Calculated properties

crystal & symmetry & functional & result \\
\hline
rhombohedral Mg3Cd3In & R3 & r2SCAN, from the Fermi surface & mean plasma frequency 7.09 eV \\
LaCoGe & P-62m & r2SCAN meta-GGA & shear modulus G 28 GPa; Young's modulus of elasticity 75 GPa \\
MgCd2Sb2 & P42/nmc & r2SCAN+rVV10 & heat of formation -0.19 eV/atom \\
AlBO3 & C2/c & r2SCAN meta-GGA & crystallographic density D_x 3.81 g/cc; decomposition energy (negative if stable) 51 meV/atom; cohesive energy 6.57 eV/atom \\